DFT results

Calculations on a neutral Ta vacancy in TaRuP (space group Pnma) (24-atom cell) with r2SCAN yield an average DOS within approximately ±0.4 eV of the Fermi level of 0.462 states/eV per atom.